Calculated properties

formula  space group  system  functional  remark  result
TiAg$_2$Au  I4/mmm, #139  -  optB88-vdW  doubtful: it includes the strain energy of another functional's geometry  formation energy 0.0 eV per atom
TiTa$_2$Si$_2$C$_5$  P3m1, #156  -  HSE06  -  volume 12 Å³ per atom
Ag$_3$In$_3$TeSe$_5$  Cm, #8  -  HSE06  doubtful  computed band gap 0.3 eV
In$_2$O$_3$  Pnma, #62  -  r²SCAN  -  highest zone-centre vibration of the computed cell 620.4 cm⁻¹
ZrTiFeAl3  R3m  -  r²SCAN  doubtful  formation energy -0.4 eV per atom
LaScCu2O2Te2  P4mm  -  PBEsol  -  hole mass (harmonic mean over directions) 0.363 m_e
BaHfP$_2$O$_8$  C2/m, #12  -  r²SCAN+D3(BJ)  -  computed band gap 5.6 eV
Zr$_3$VC$_4$  Cmmm, #65  on the lattice of Zr3TaC4  r²SCAN  -  density of states within about 0.2 eV of the Fermi level 0.349 states/eV per atom
rutile GeO$_2$  -  +2% uniaxial strain along [001], other dimensions held  SG4  -  energy relative to the unstrained cell 5.580 meV/atom; uniaxial stress, positive in tension 9.872 GPa
TaWMo2As4  Amm2  -  optPBE-vdW  -  density of states within about 0.2 eV of the Fermi level 0.415 states/eV per atom
CdZn$_2$Te$_3$  Cc, #9  -  GLLB-SC  -  computed smallest direct gap 1.679 eV
V$_6$AlZn  Amm2, #38  -  PBEsol  -  density of states within about 0.2 eV of the Fermi level 0.914 states/eV per atom; shear modulus (Hill average) 55.74 GPa; Young's modulus (Hill average) 151.2 GPa; Poisson's ratio (Hill average) 0.356; longitudinal speed of sound in a polycrystal 6.327 km/s; transverse speed of sound in a polycrystal 2.989 km/s
YZrAl$_4$  F$\bar{4}$3m, #216  -  rSCAN  doubtful: it includes the strain energy of another functional's geometry  formation energy -0.6 eV per atom
half-Heusler NbIrSn  -  -  LDA  -  electron effective mass 0.21 electron masses
SrGeCl$_6$  Fm$\bar{3}$m, #225  -  PBEsol  -  formation energy -1.3 eV per atom
SrGa$_3$Al$_4$  P4/mmm, #123  -  PBEsol  -  lowest optical phonon at the zone centre (negative if imaginary) 59.89 cm⁻¹; resistivity from phonons at 300 K (in the basal plane) 13.40 μΩ cm; resistivity from phonons at 300 K (along c) 62.34 μΩ cm; electron-phonon coupling constant λ 0.342; electrons' mean free path at 300 K 11.92 nm